PBE+U predicts that monoclinic La8Ni2V2O17 (#5) has a largest atomic spin magnetic moment of 1.870 μ_B.